Calculated properties

Q: What does PBE give for MgZnW2O8 (P2, No. 3)?
A: The theoretical direct gap E_g,dir is 3.145 eV.